Computed values

[CCSD(T)//ωB97X-D3(BJ)] the gas-phase ligand exchange Hf(CH3)2F2 + Al(CH3)3 → Hf(CH3)3F + Al(CH3)2F (remark: not checked against measurements): ΔH_rxn at 298 K = 31.7 kJ mol⁻¹
[HSE06 on r2SCAN geometries] a-In-Zn-O (cation ratio In:Zn = 2:1), In atom (bonded to 5 O; to 6 O without the defect; 2.69 Å from the defect) at an O vacancy (charge +2; the missing O was bonded to 4 In; nearest metals In at 2.4 Å, In at 2.5 Å, In at 2.5 Å, In at 2.7 Å and Zn at 3.5 Å) (remark: such values missed their lab check, which had only other elements; a learned potential made the glass): ¹¹⁵In quadrupolar coupling constant C_Q = 226 MHz
[ωB97M-V//r2SCAN+rVV10] NH₂ adsorbed on Ge(111)-(1×1)-H with monolayer H termination of the top Ge atoms, coverage 0.80 per nm², reacted: NH3 (with H from the surface, unbound) (remark: not checked against measurements; other products may be lower): energy of reactive adsorption from the gas phase, negative for exothermic adsorption = -1.86 eV
[RPBE//rev-vdW-DF2] reaction RhCp(CO)2* → RhCp(CO)* + CO* on Rh(211) precovered with 7.3 CO per nm², lateral cell area: 1.78 nm²: barrier height from the adsorbed reactant to the transition state = 0.14 eV, E_TS relative to the gas-phase reactant = -0.04 eV, coverage-induced shift of the transition-state energy from its clean-surface value, both relative to the gas phase = 2.41 eV
[r2SCAN ΔSCF] hexagonal La2O3 in P-3m1, Al on La's site next to a vacancy of O, charge 0, on the O site with 4 La at 2.37 to 2.45 Å, atom: Al with 3 O at 1.84 to 1.86 Å, part of the defect (remark: such values missed their lab check, which had only other elements): Al 2p core-level binding energy shift relative to substitutional Al on the La site in charge state 0 = -0.91 eV, initial-state term of ΔE_B(Al 2p) (reference: Al on the La site, defect charge 0) = -0.08 eV, Al 2p XPS shift due to final-state effects (referenced to aluminum substituting for lanthanum in the 0 charge state) = -0.83 eV
[TASK on r2SCAN geometries] GaAs (space group F-43m) doped with 6.9×10²⁰ cm⁻³ Ca occupying 3.12% of the Ga sublattice, periodically doped with neutral impurities, r2SCAN cell parameters from before doping, excluding SOC (remark: not checked against measurements): L-valley offset from the conduction band edge in the undoped material = 0.337 eV, doping shift ΔE_L − ΔE_c of the CB valley at L relative to the band edge = 0.025 eV
[rev-vdW-DF2] bare Cu2O(111), ordered monolayer of the carboxylic acid C7HF5O2 (R-COOH → RCOO* + H*, R = pentafluorophenyl, H* on a surface anion), 3.23 molecules per nm², 2 per cell (remark: not checked against measurements; a non-stoichiometric surface may be more stable; includes a rearrangement of the surface): per-molecule reaction energy ΔE_r (from the uncoated surface and gaseous reactant, ΔE_r < 0 favorable) = -2.01 eV, grafting energy per unit area from the vapour onto the ungrafted surface (negative = favourable) = -6.5 eV/nm²
[ωB97M-V/SMD//B3LYP-D4 with no outer waters] aqueous species Sr(C₁₀H₁₂N₂O₈)(H₂O)₃²⁻, tricapped trigonal prismatic, singlet, ligand bound by 2 amine N and 4 carboxyl O; ligand, in any protonation state: ethylenediaminetetraacetate: partial charge on Sr from IAO population analysis = 1.75 e, intrinsic atomic orbital charge on the ethylenediaminetetraacetate ligand = -3.72 e, mean q_IAO per H₂O ligand = -0.01 e, intrinsic atomic orbital (IAO) charge of the most positive hydrogen = 0.422 e
[RPBE//rev-vdW-DF2] CoSi₂(110) surface reaction SiClN(C(CH₃)(NCH(CH₃)₂))(CH(CH₃)₂) → SiN(C(CH₃)(NCH(CH₃)₂))(CH(CH₃)₂) + Cl (Co/Si termination, all species adsorbed) (remark: not checked against measurements): ΔE_rxn (species adsorbed separately) = -0.96 eV
[one-shot HSE06 on r2SCAN+rVV10 orbitals and geometries] a free-standing (010) film of 6 cation layers cut from polar orthorhombic (Pca21) HfO2, polar axis c, 2×1 cell, bare, doped with 2 Y for Hf and 1 O vacancy per 53 Å² cell, dopants in the middle layers (remark: not checked against measurements; includes the doped film's leaving its phase; the k-mesh can miss a band edge): ionisation energy at the face with the higher vacuum level before doping = 8.62 eV, vacuum level minus VBM at the face whose vacuum level was lower before doping = 8.97 eV, E_A at the face with the higher vacuum level prior to doping = 3.45 eV, electron affinity at the face with the lower vacuum level before doping = 3.80 eV, theoretical electronic band gap (counting any surface states) = 5.2 eV
[DD-r2SCAN] molybdenite (molybdenum(IV) sulfide) in P6₃/mmc, #194, H interstitial, M_tot = 0 μ_B at q = +1, M_tot = 1 μ_B at q = 0 (remark: one vibration describes it poorly; such barriers missed their lab check, and real ones can be far lower): ΔE_b for hole capture, q = 0 (classical, from potential energy curves along the configuration coordinate) = 0.12 eV
[hybrid DFT (HSE06)] ZnO (zinc(II) oxide), defect pair of a Cu dopant on a Zn site and a S dopant on an O site, charge 0, spin 1/2, about Cs symmetry, nucleus: O with 4 Zn at 1.98 to 1.99 Å, 2.85 Å from the atom with the most spin: site-projected net spin of p character (PAW sphere) = 0.006 electrons
[RPBE on rescaled rev-vdW-DF2 geometries] In substituting for one Ti atom 0.2 Å below the (100) surface of TiN, relaxed In position: off-site (remark: the same calculation in rev-vdW-DF2 missed its lab check on pure metals; run without spin, though it may be magnetic): formation energy of substitutional In at the Ti site relative to InH₃(g) − 3/2 H₂(g) and Ti(s) = 1.38 eV, energy change on moving the impurity to this site from an equivalent site 4.2 Å below the surface = -2.90 eV
[PBEsol on HSE06 geometries] monoclinic ZrO2 in P21/c, Hf on Zr's site next to Y on Zr's site, charge +1, spin 1, about C1 symmetry, nucleus: Y with 7 O at 2.17 to 2.37 Å, part of the defect, 2.37 Å from the atom with the most spin: integrated spin magnetization in the atom's Voronoi volume = -0.005 electrons
[LAK on r2SCAN geometries] amorphous Ga-Zn oxide (Ga:Zn = 1:1), Ga atom (bonded to 4 O at 1.84 to 1.89 Å) (the lower in coupling of 2 such), defect-free, quenched sample 4 (remark: such values missed their lab check; a learned potential made the glass): ⁷¹Ga NMR quadrupolar coupling parameter C_Q = -10.2 MHz
[r2SCAN+rVV10 on rescaled r2SCAN geometries] ZrSi2 in Cmcm, S migration by the interstitial mechanism, at rest S takes a site of Si and pushes that atom out (remark: not checked against measurements): migration energy E_m along [100] excluding zero-point energy = 1.13 eV, diffusion barrier along [100] with r2SCAN zero-point correction = 1.12 eV
[r2SCAN+rVV10 on rev-vdW-DF2 geometries] bare (111)-oriented silver surface, ordered monolayer of the thiol C11H25NS (R-SH → RS* + ½ H2, R = 11-aminoundecyl), 3.97 molecules per square nanometre, with 2 in the computational cell (remark: this kind of calculation missed its lab check; without the metal adatoms that real thiolates bind; such changes were mostly too negative): change in work function after coating (Δφ) = -0.63 eV
[DD-PBE0 on HSE06 geometries] alpha-Al2O3 in R-3c, F on O's site next to Ge on Al's site, charge -1, spin 1/2, about C1 symmetry, nucleus: O with 3 Al at 1.77 to 1.87 Å, 2.72 Å from the atom with the most spin (remark: this charge is never the stable one): ¹⁷O Fermi contact term = -41.5 MHz, ¹⁷O dipolar hyperfine coupling T (A∥ = a_iso + 2T) = -5.15 MHz, ¹⁷O quadrupolar coupling constant C_Q = 3.50 MHz, integrated spin magnetization in the atom's Voronoi volume = 0.046 electrons
[PBE0-D3(BJ)//ωB97X-D3(BJ)] InFI₂ + HI → InI₃ + HF (gas-phase protonolysis): ΔH_rxn at 298 K = -87.9 kJ mol⁻¹
[a mean-field microkinetic model on optB88-vdW//rev-vdW-DF2 (worse than guessing on published processes)] thermal ALD of Ir on Ir(100) from Ir(CH2CHCH2)3, then O2, then H2, doses: 10 Pa for 2 s then 100 Pa for 10 s then 100 Pa for 10 s, with 5 s purges (remark: this model missed its lab check; the model has no sink for the precursor's carbon, so any that stays limits growth; etching; that may be false, as this functional puts deposition too far uphill; the outcome rests on a by-product's vapour pressure, which is very unsure; etching may be this functional's error): net Ir GPC at 400 °C = -1.1 atoms/nm²
[LC-ωPBE-D3(BJ)/SMD//B3LYP-D4] aqueous hydrolytic cleavage of Si-N in SiF₂-NH within the SiF₂NH(SiH₂NH)₃ ring, a model for silicon nitride, +3 explicit H2O, pure H2O, associative (remark: this method missed its lab check; the change with temperature is unreliable; ωB97M-V's Si-N barriers are far below those from measured etch rates): log10 of the pseudo-first-order Eyring rate constant per bond in s⁻¹ at 80 °C in pure water = 5.5, log10 of the pseudo-first-order Eyring rate constant per bond in s⁻¹ at 160 °C in pure water = 5.4
[hybrid DFT (HSE06)] As vacancy in the interfacial region between Al₂O₃ and the Ga-terminated GaAs(001) substrate, 7.6 Å from interface 1 toward the GaAs bulk, top cation-terminated (001) GaAs/Al₂O₃ boundary, bonds to 4 Ga (remark: one site in one model; the defect moves or rebonds away from this site; this method missed its lab check): isotropic Ga-69 hyperfine coupling constant of the atom with the largest spin density, charge state -2 = 620.5 MHz
[DD-PBE0 on HSE06 geometries] AlN (aluminium nitride), defect pair of a Hf dopant on an Al site and a Zn dopant on an Al site, charge -1, spin 1/2, about Cs symmetry, nucleus: Hf with 5 N at 2.04 to 2.90 Å, part of the defect and with the most spin (remark: hardly checked against measurements for such a metal; the orbital term is left out, and may be large; the isotropic part lacks core polarization): isotropic hyperfine coupling constant of ¹⁷⁷Hf = 92.2 MHz, dipolar ¹⁷⁷Hf hyperfine coupling constant T (A∥ = a_iso + 2T) = 23.9 MHz
[RPBE//rev-vdW-DF2] the reaction CH3CH2OH* → CH3CH2O* + H* on Ru(0001) precovered with 4.9 C2H5 per nm², 1.02 nm² cell (remark: not checked against measurements; the layer has a lower arrangement that the search missed; the search may have missed a lower arrangement of the layer): ΔE_rxn (species adsorbed separately) = -0.20 eV
[rev-vdW-DF2] dissociation of adsorbed CH₃CH(CH₃)OH into adsorbed CH₃CH(CH₃)O and H on CO-precovered Mo(110) (10.7 CO per nm²), lateral cell area: 1.12 nm²: O-H bond length in the transition state (breaking bond) = 1.36 Å, ν‡ (magnitude of the imaginary frequency, fixed slab) = 1244 1/cm, Bader charge on the adsorbate in the transition state (net) = -0.27 e, zero-point energy correction to the forward activation energy = -0.16 eV
[r2SCAN+rVV10] bare (111)-oriented palladium surface, C atom (bonded to O and Mo, and to 2 Pd of the surface) of intact adsorbed Mo(CO)6, surface coverage 0.95 nm⁻² (remark: at best metastable, as a reacted form is lower): d_C-O = 1.20 Å, d_C-Mo = 2.38 Å, distance from C to the nearest surface Pd atom = 2.03 Å, longest adsorbate–surface C–Pd bond = 2.07 Å, z − z(top heavy atom of the adsorbate-free surface) = 1.6 Å
[DFT (r2SCAN)] amorphous 2:1:3 indium-gallium-zinc oxide, O atom (bonded to 2 In, 1 Ga and 1 Zn; to 1 In, 1 Ga and 1 Zn without the defect; 2.90 Å from the defect) at interstitial H (charge -1; as H on metal; nearest metals Ga at 1.6 Å, Zn at 1.9 Å, Zn at 3.1 Å, In at 3.2 Å and In at 3.3 Å) (remark: such values missed their lab check; a learned potential made the glass; usually not the lowest form at this charge; includes a lasting rearrangement of the glass): NQCC C_Q for ¹⁷O = 2.00 MHz, EFG asymmetry parameter η = 0.51
[r2SCAN+rVV10] monoclinic P21/c Hf₀.₅Zr₀.₅O₂ co-doped with Al (12.5%) and W (6.25%) on the cation sublattice, σ = 0, single SQS configuration, Hf₁₃Zr₁₃Al₄W₂O₆₄ (remark: not checked against measurements): energy referenced to the polar Pca21 structure = -53.9 meV per formula unit
[r2SCAN+rVV10 on rescaled r2SCAN geometries] Nb4N3 in I4/mmm, H trapped at a vacancy of Nb, the lowest of the inequivalent Nb sites (remark: not checked against measurements): log₁₀(N_vac/N_host) for a trapped H fraction of 0.5 at T = 100 °C = -3.8, log₁₀(N_vac/N_host) for a trapped H fraction of 0.5 at T = 400 °C = -2.5, log₁₀(N_vac/N_host) for a trapped H fraction of 0.5 at T = 800 °C = -1.9
[r2SCAN+rVV10] wurtzite AlN with Ca on 8.33% of the cation sites and Zr on 8.33% of the cation sites, (0001) film at +1% biaxial strain, one quasi-random Al40Ca4Zr4N48 cell: mean bond length at Zr sites = 2.077 Å
[RPBE//rev-vdW-DF2] dissociation of CHCCHC* into CCHCC* and H* on the Si-terminated HfSi(210) surface (lattice parameters b < c < a): barrier height from the adsorbed reactant to the transition state = 1.39 eV
[transition-state theory on r2SCAN+rVV10] H-covered 4H-SiC(0001) with one adatom bound to each topmost Si, etch step (*C)3Si• + C2F6(g) → (*C)3SiF + CF3(CF2)(g) (the dangling bond taking F from C2F6), 0.98 nm² slab model (remark: this method missed its lab check on barriers; on the hexagonally stacked one of this polytype's two terraces; semilocal DFT tends to lower or remove radicals' barriers): decadic logarithm of the barrier-crossing frequency per vacant site in s⁻¹ from the gas at 1 Torr and 25 °C = -10.4, decadic logarithm of the barrier-crossing frequency per vacant site in s⁻¹ from the gas at 1 Torr and 250 °C = -5.0, decadic logarithm of the barrier-crossing frequency per vacant site in s⁻¹ from the gas at 1 Torr and 600 °C = -2.0, log₁₀[k(25 °C)/s⁻¹] for reaction from the adsorbed complex = -2.3, log₁₀[k(250 °C)/s⁻¹] for reaction from the adsorbed complex = 4.1